Simulation summary

crystal, symmetry, theory, G [GPa], Young modulus [GPa]
Li2AgTaTe4, P-42m, r²SCAN, 5, 14